Calculated properties

Compound, Symmetry, System, Theory, Remark, Result
Rh3PtGa2, P2/m, -, optB86b-vdW, -, DOS near E_F (about ±0.4 eV) 0.715 states/eV per atom
ordered Mg0.5Hg0.25Zn0.25S, "P3m1, No. 156", "(11-20)-oriented surface, thickness t = 9.9 Å", SG4, doubtful: it includes the strain energy of another functional's geometry, specific surface energy 0.39 J/m²
CaCuAs, "P31m, No. 157", "neutral Cu on the As site (CuAs) (next to 3 Ca and 6 Cu), 27 atoms per supercell, pure elements as reference", r²SCAN+D4, -, ΔE_f 2.40 eV
Ba2SrB2O6, "C2/m, No. 12", -, DFT (PBEsol), -, lowest zone-centre optic mode frequency (negative when imaginary) 80.77 cm⁻¹
FrAuI2Cl, I4/mmm, "(100) surface, 4.1 Å film", HSE06 hybrid DFT, -, calculated lowest direct band-gap energy E_dir 1.617 eV
La2FeNiGe4, Amm2, "neutral Ni-on-Fe antisite, 32-atom cell, from the pure elements", r2SCAN meta-GGA, -, ΔE_f -1.28 eV
Zr4AsN2S, "P-6m2, No. 187", "(11-20)-oriented surface, thickness t = 5.1 Å", r²SCAN+D3(BJ), -, WF 3.43 eV
In3AlN4, Amm2, "neutral O interstitial, 32-atom cell, from the pure elements", PBEsol+D3(BJ), doubtful: it includes the strain energy of another functional's geometry, ΔE_f -0.54 eV
Ti2Ni3Cu3, "R32, No. 155", "(10-10)-oriented surface, thickness t = 7.8 Å", r2SCAN meta-GGA, -, DOS near E_F (about ±0.2 eV) 0.649 states/eV per atom
SrGaSi, "I4_1md, No. 109", "Y incorporated on the Sr sublattice (YSr), substituted fraction x = 1/10", r2SCAN meta-GGA, -, cell parameter a 4.357 angstrom; c-axis length 14.61 angstrom; mean dopant-site bond length (CN = 12) 3.216 angstrom; volume change per atom -1.994 %
La2CoSi, R3m, "(11-20) surface, 6.1 Å film", r2SCAN meta-GGA, -, average nearest-neighbor distance 2.536 angstrom; film thickness measured between the outermost atomic centers 4.292 angstrom; minimum distance between any two atoms 2.210 angstrom
LaPdGe2, Cmcm, "(001) surface, 8.8 Å film", HISS, doubtful: it includes the strain energy of another functional's geometry, specific surface energy 0.99 J/m²
IrRhZn4Si2, -, "(11-20)-oriented slab, thickness ≈ 8 Å", v2-sregTM, -, calculated bandgap energy 0.00 eV
Pb3SnS3Se, "R3m, No. 160", "neutral Pb on the Se site (PbSe), calculated in a cell of 32 atoms", r2SCAN meta-GGA, -, average outward movement of the atoms coordinating the defect site 0.070 angstrom; maximum change in position of a host atom 0.138 angstrom
Ti6Ag3Au5, Amm2, -, DFT (PBEsol), -, calculated density 11.53 g/cm3; average nearest-neighbor distance 2.743 angstrom; cell parameter a 4.712 angstrom; b lattice parameter 4.712 angstrom; c-axis length 20.70 angstrom; average distance between Au and its 10 nearest neighbours 2.812 angstrom
Mn23C6, "Fm-3m, No. 225", "Pt incorporated on the Mn sublattice (PtMn) (3-fold site), substituted fraction x = 1/23", DFT (PBEsol), doubtful, cell parameter a 10.32 angstrom; mean dopant-site bond length (CN = 3) 2.219 angstrom; volume change per atom 2.232 %
La2Y4Sn3O2, "I4/mmm, No. 139", -, MACE-MPA-0 (machine-learned potential), without LO-TO splitting, maximum zone-center phonon frequency (no LO-TO splitting) 306 cm⁻¹
CsRbOsO4, "I-4, No. 82", -, DFT (PBEsol), -, shear modulus (VRH average) 3.32 GPa; VRH Young's modulus 9.28 GPa; Γ-point frequency of the computational cell's topmost phonon branch 877.6 cm⁻¹; mixing energy relative to Rb2OsO4 and Cs2OsO4 in the I-42m structure -0.154 meV/atom; VRH Poisson's ratio 0.399; polycrystalline P-wave velocity 2.155 km/s
MgPt2, I41/amd, "neutral Mg-on-Pt antisite (next to 4 Mg and 8 Pt), 24-atom cell", r2SCAN meta-GGA, -, average outward movement of the atoms coordinating the defect site 0.022 angstrom; maximum change in position of a host atom 0.116 angstrom
InAl2BP4, "Amm2, No. 38", -, HSE06 hybrid DFT, -, shear modulus (VRH average) 53.87 GPa; VRH Young's modulus 134.8 GPa; VRH Poisson's ratio 0.252; calculated Vickers hardness (empirical relation) 8.134 GPa; polycrystalline P-wave velocity 7.049 km/s; v_t (polycrystal) 4.062 km/s
Ir3RhAl6, "P3m1, No. 156", "neutral missing Ir atom (VIr) (site 2 of 3), calculated in a cell of 30 atoms", DFT-LDA, -, DOS near E_F (about ±0.4 eV) 0.446 states/eV per atom
Ru3Cu8, C2/m, -, DFT (PBEsol), -, DOS near E_F (about ±0.4 eV) 0.998 states/eV per atom
Sc2Ge2Te5, "R3m, No. 160", -, r²SCAN+SOC, -, DOS near E_F (about ±0.4 eV) 0.186 states/eV per atom
Ca2CdAsSb, "Cmc2_1, No. 36", "(100)-oriented surface, thickness t = 8.8 Å", HSE06 hybrid DFT, -, specific surface energy 0.78 J/m²